| compound | symmetry | theory | result |
|---|---|---|---|
| RaLa2Cr2TiO9 | Cmmm | r2SCAN+U | theoretical VBM–CBM gap 2.3 eV |
| CaCoGa2 | R-3m, rhombohedral | r2SCAN meta-GGA | minimum Co–Ga interatomic distance 2.42 Å; minimum Ca–Ga interatomic distance 3.12 Å |